Simulation summary

crystal	symmetry	functional	result
Ta₂Ni₃B₂	Cmmm	DFT-r2SCAN	states at the Fermi level 0.43 per eV per atom
La₆Mg₂₃Ir	Fm3̄m	DFT-r2SCAN	electrons per atom (filled shells, La 5d) 2.7; band centre from the Fermi level (filled shells, La 5d) -1.50 eV; electrons per atom (filled shells, La 4f) 0.1; band centre from the Fermi level (filled shells, La 4f) -1.45 eV; electrons per atom (filled shells, Ir 5d) 7.9; band centre from the Fermi level (filled shells, Ir 5d) -3.00 eV
LaFeCoP₂	I4̄m2	DFT-r2SCAN	volume 15.8 Å³/atom
AgZn₂Al	Pmm2	DFT-r2SCAN	unscreened plasma energy of free electrons 7.26 eV; least unscreened plasma energy over polarisations 6.71 eV; lowest plasmon 12.07 eV; plasmonic quality −ε1/ε2 at 633 nm 0.81; sunlight absorbed by an opaque piece 21 %; daylight through a 10 nm film 11 %
K2SrTiO4	Pmn21	DFT-r2SCAN	mean electron mass 0.65 m_e
Sr₂CuAsN	P2₁/m	DFT-HSE06	theoretical band gap 0.00 eV
CaSnSeS	Pmm2	DFT-r2SCAN	r2SCAN gap without the coupling 0.13 eV
TiIr₂Be	Fm3̄m	DFT-r2SCAN	electrons per atom (filled shells, Ti 3d) 2.8; band centre from the Fermi level (filled shells, Ti 3d) -3.91 eV; electrons per atom (filled shells, Ir 5d) 7.9; band centre from the Fermi level (filled shells, Ir 5d) -4.12 eV
CaPdIO₆	P3̄1c	DFT-r2SCAN	electrons per atom (filled shells, Pd 4d) 8.1; band centre from the valence band top (filled shells, Pd 4d) -3.49 eV; electrons per atom (filled shells, I 5p) 1.4; band centre from the valence band top (filled shells, I 5p) -7.63 eV; electrons per atom (filled shells, O 2p) 4.9; band centre from the valence band top (filled shells, O 2p) -3.92 eV
RbIn(CO3)2	R-3	DFT-HSE06	theoretical least direct gap 5.94 eV; theoretical band gap with spin-orbit coupling 5.34 eV
Ti₃CrB₄	Pm	DFT-r2SCAN	energy of formation -0.80 eV/atom
KFe₂S₃	Cmcm	DFT-HSE06	theoretical least direct gap 2.49 eV
V₄ZnAl	P4/mmm	DFT-r2SCAN	electrons per atom (filled shells, V 3d) 4.0; band centre from the Fermi level (filled shells, V 3d) -1.49 eV; electrons per atom (filled shells, Zn 3d) 9.9; band centre from the Fermi level (filled shells, Zn 3d) -7.17 eV; electrons per atom (filled shells, Al 3p) 2.5; band centre from the Fermi level (filled shells, Al 3p) -2.96 eV
12H-Na₂Ba₆Mn₂Ru₂O₁₇	-	r²SCAN+U	hole mass (in the ab plane) 8.2 m_e
YAlSe₃	Pm	r²SCAN+rVV10	mean Bader charge (Y) 1.94 e; mean Bader charge (Al) 2.23 e; mean Bader charge (Se) -1.39 e
PrNi₉In₂	P4/mbm	DFT-r2SCAN	electrons per atom (filled shells, Pr 5d) 2.5; band centre from the Fermi level (filled shells, Pr 5d) -2.80 eV; electrons per atom (filled shells, Ni 3d) 8.8; band centre from the Fermi level (filled shells, Ni 3d) -2.06 eV; electrons per atom (filled shells, In 5s) 1.2; band centre from the Fermi level (filled shells, In 5s) -6.66 eV